First-principles data

With HSE06, we obtain for interstitial O near the interface of Al2O3 on cation-terminated In0.5Ga0.5As(001) (3.0 Å into the In0.5Ga0.5As from interface 2, the lower cation-terminated (001) face of In0.5Ga0.5As against Al2O3, bonded to 1 As + 1 Ga at charge 0, bonded to 2 Al + 1 Ga at charge -2) (remark: one site in one model; shallow levels aren't counted) a stable charge state for EF from EV to EC in In0.5Ga0.5As of 0.00 e.